Computed values

r2SCAN predicts that tetragonal C3Mo8P (P422) has a DOS within ~0.4 eV of EF of 0.644 states/eV per atom.

r2SCAN predicts that tetragonal Br2Cl4Cs2Ir(100) surface (I4/mmm) (14.8-Å-thick slab) has a largest atomic spin magnetic moment of 0.640 μ_B.